[DFT (r2SCAN)] monoclinic SrAlSiN₃ [Cc, monoclinic]: net magnetic moment = 0.00 μB/atom
[hybrid DFT (HSE06)] orthorhombic tantalum borate (TaBO₄) [Pmmn, orthorhombic]: theoretical least direct gap = 5.01 eV, theoretical band gap with spin-orbit coupling = 4.68 eV, density = 6.12 g/cm³, energy above competing phases = 108 meV/atom; vs experiment: TaBO4 (behierite, I41/amd): density 7.86 g/cm³
[r²SCAN+rVV10] monoclinic Ba₂LaBiO₆ [C2/m, monoclinic]: net magnetic moment = 0.00 μB/atom
[DFT (r2SCAN)] monoclinic SrIn₄ [C2/m, monoclinic]: formation energy = -0.41 eV/atom
[HSEsol] KLiCd3S4 [P3m1]: theoretical band gap = 2.43 eV
[DD-RSH-CAM with spin-orbit coupling] trigonal AsSeI [P3m1, trigonal]: theoretical band gap = 1.45 eV
[DD-r²SCANH with spin-orbit coupling] tetragonal Ba₃Cu₂S₂F₄ [I4/mmm, tetragonal]: excess of the least direct gap over the band gap by DD-r2SCANH = 0.00 eV
[DFT (r2SCAN)] cubic Mg₃Pd₃Sn₄ [Im3̄m, cubic]: density = 6.87 g/cm³, cohesive energy = 3.47 eV/atom, states at Fermi level = 0.25 per eV per atom
[DFT-PBE] tetragonal FeCuSb [P4/nmm, tetragonal]: formation energy = 0.04 eV/atom
[DFT-PBE] tetragonal Mo2B [I4/mcm]: formation energy = -0.32 eV/atom; vs experiment: formation enthalpy -0.369 eV/atom (298 K)
[r²SCAN+rVV10] rhombohedral Mn₂CrHf₂N₅ [R3̄m, rhombohedral]: formation energy = -1.26 eV/atom
[r²SCAN+rVV10] tetragonal RhHgPb [P4/mbm, tetragonal]: density = 13.36 g/cm³, energy above competing phases = 11 meV/atom, cohesive energy = 3.32 eV/atom, states at Fermi level = 0.32 per eV per atom
[r²SCAN+rVV10] tetragonal MgGaSe₂Br [I4̄2d, tetragonal]: theoretical band gap = 2.16 eV
[r²SCAN+U] monoclinic Ca₇Fe₂O₉ [Cm, monoclinic]: formation energy = -2.85 eV/atom
[DFT (r2SCAN)] elpasolite-type Rb₂NaAlF₆: electronic permittivity by r2SCAN = 2.05
[r²SCAN+rVV10] monoclinic RbTlHg₂Br₆ [P2₁/m, monoclinic], ISPIN = 1: density = 6.03 g/cm³, cohesive energy = 2.26 eV/atom
[r²SCANh] BaZnO2 [P3121]: formation energy = -2.28 eV/atom
[DFT-PBE] cubic ScAu₂In [Fm3̄m, cubic]: net magnetic moment = 0.00 μB/atom
[DFT-PBE] Sc4Ti2GeSi3 [Amm2]: formation energy = -0.71 eV/atom
[hybrid DFT (HSE06)] T2-MgAl₂C₂: theoretical least direct gap = 3.84 eV
[r²SCAN+rVV10] CoMoCl5 [P-1]: largest atomic moment = 2.52 μB, magnetisation = 0.43 T
[r²SCAN fit to orders] orthorhombic iron oxyfluoride (FeOF) [Pmn2₁, orthorhombic], transition: Néel: Curie-Weiss temperature by the fit to orders = -1890 K, magnon bandwidth by the fit to orders = 145 meV, magnon speed by the fit to orders = 49.9 km/s
[r²SCAN+U] orthorhombic triuranium octoxide (U₃O₈) [Ama2, orthorhombic]: net magnetic moment = 0.00 μB/atom
[DFT (r2SCAN)] LaYIr4P4 [P4mm]: shear modulus = 83 GPa, Young's modulus = 217 GPa